First-principles data

Calculations on one impact of a neutral 35 eV Ar atom on rearranged form of amorphous Si3N4 with NH2 and NH (incident along the normal, on a line that passes 1.12 Å from N 4.2 Å below the top and 0.41 Å from Si 5.2 Å below the top, slab at 0 K, depths below the host's highest atom, negative above it) with r2SCAN molecular dynamics (remark: one trajectory, not a mean; a learned potential made the glass) yield a projectile dNN (t = 31.5 fs) of 1.85 Å, a projectile dNN (t = 37.6 fs) of 1.81 Å, a projectile dNN (t = 43.1 fs) of 1.63 Å, a projectile dNN (t = 71.3 fs) of 2.37 Å, a projectile dNN (t = 126.8 fs) of 1.93 Å and a projectile dNN (t = 190.9 fs) of 2.18 Å.
Calculations on one impact of a neutral 25 eV Xe atom on clean (110) surface of tungsten (normal incidence, aimed 0.1 Å from the topmost W atom, impact parameters 0.10 Å to top-layer W and 1.48 Å to W lying 2.1 Å below the top, slab temperature 0 K, depth measured from the topmost host atom (negative above it)) with r2SCAN molecular dynamics (remark: one trajectory, not a mean) yield a projectile dNN (t = 1.3 fs) of 4.67 Å, a projectile dNN (t = 11.6 fs) of 4.05 Å, a projectile dNN (t = 22.3 fs) of 3.40 Å, a projectile dNN (t = 33 fs) of 2.75 Å, a projectile dNN (t = 44.1 fs) of 2.11 Å and a projectile dNN (t = 54.9 fs) of 1.82 Å.
With r2SCAN molecular dynamics, we obtain for one impact of a neutral 15 eV Ar atom on unterminated amorphous Al₂O₃ (impinging along the normal, 0.1 Å from the highest Al atom, its line 0.10 Å from an Al 0.5 Å down from the top and 1.69 Å from an O at the top, 0 K slab, depth counted downward from the host's highest atom, negative above it) (remark: one trajectory, not a mean; a learned potential made the glass) a projectile dNN (t = 1.3 fs) of 3.79 Å, a projectile dNN (t = 8.9 fs) of 3.22 Å, a projectile dNN (t = 16.6 fs) of 2.58 Å, a projectile dNN (t = 24.4 fs) of 1.94 Å, a projectile dNN (t = 31.7 fs) of 1.59 Å and a projectile dNN (t = 41 fs) of 2.09 Å.
With r2SCAN molecular dynamics, we obtain for one impact of a neutral 25 eV Xe atom on a-SiO₂ bearing 4.1 Si–CH₃ groups per nm² (normal impact, aimed 0.1 Å from the top Si atom, perpendicular distances of the path 1.28 Å to H 1.7 Å above the top and 1.40 Å to C 0.8 Å above the top, slab temperature 0 K, depth zero at the host's highest atom, positive into the slab, negative above) (remark: one trajectory, not a mean; a learned potential made the glass) a projectile dNN (t = 64.3 fs) of 2.02 Å, a projectile dNN (t = 74.8 fs) of 2.13 Å, a projectile dNN (t = 155.8 fs) of 2.31 Å, a projectile dNN (t = 236.5 fs) of 2.45 Å, a projectile dNN (t = 357.6 fs) of 3.35 Å and a projectile dNN (t = 438.6 fs) of 3.73 Å.
Calculations on one impact of a neutral 25 eV Ar atom on aminated m-HfO₂(001) (μ-NH₂: 3.8 per nm², μ-OH: 3.8 per nm²) (normal impact, aimed 0.1 Å from the top Hf atom, perpendicular distances of the path 1.90 Å to H 1.2 Å above the top and 1.82 Å to N 0.4 Å above the top, slab temperature 0 K, depth zero at the host's highest atom, positive into the slab, negative above) with r2SCAN molecular dynamics (remark: one trajectory, not a mean) yield a projectile dNN (t = 1.2 fs) of 3.00 Å, a projectile dNN (t = 7.1 fs) of 2.54 Å, a projectile dNN (t = 13 fs) of 2.20 Å, a projectile dNN (t = 19 fs) of 2.13 Å, a projectile dNN (t = 25.1 fs) of 1.94 Å and a projectile dNN (t = 32 fs) of 1.62 Å.
With r2SCAN molecular dynamics, we obtain for one impact of a neutral 25 eV Ar atom on hydrogen-terminated silicon (111) surface with one H on each topmost atom (vertical incidence, aimed 0.1 Å from the highest Si, line passing 0.10 Å from an H at z = +1.5 Å and 0.10 Å from an Si at z = 0 (z up from the top), slab 0 K, depth below the host's top atom, negative above) (remark: one trajectory, not a mean) a projectile dNN (t = 1.2 fs) of 2.97 Å, a projectile dNN (t = 7.1 fs) of 2.34 Å, a projectile dNN (t = 13 fs) of 1.77 Å, a projectile dNN (t = 19 fs) of 1.36 Å, a projectile dNN (t = 22.3 fs) of 1.27 Å and a projectile dNN (t = 26.4 fs) of 1.89 Å.
Calculations on one impact of a neutral 50 eV Ar atom on clean (110) surface of molybdenum (incidence along the surface normal, impact parameters of 1.56 Å and 1.68 Å with respect to two first-layer Mo atoms, surface temperature 0 K, depth counted downward from the top host atom) with r2SCAN molecular dynamics (remark: one trajectory, not a mean) yield a projectile dNN (t = 134 fs) of 4.51 Å.